Calculated properties

Ti diffusion along the coincidence interface of Ru(0001) with Ta-terminated WC-type TaN(0001), matched at 16:13 surface cells, rotated by 13.9°, TaN strained by 2.2% and 2.2% by r2SCAN (remark: this method missed its lab check; an idealized interface) -> Em of the substitutional Ti–Ru vacancy pair along [2-1-10] 2.33 eV, Em of the substitutional Ti–Ru vacancy pair along [01-10] 2.33 eV